{"compound": "reduced-density amorphous InGaZnO₄ (ρ = 5.24 g cm⁻³)", "system": "O atom (bonded to 1 In, 1 Ga and 1 Zn; 3.47 Å from the defect) at interstitial H (charge -1; as H on metal; nearest metals Ga at 1.6 Å, Zn at 3.1 Å, Zn at 3.2 Å, Ga at 3.2 Å and Zn at 3.3 Å)", "method": "HSE06 on r2SCAN geometries", "remark": "such values missed their lab check; a learned potential made the glass; usually not the lowest form at this charge", "C_Q (e²qQ/h) of ¹⁷O [MHz]": 5.61}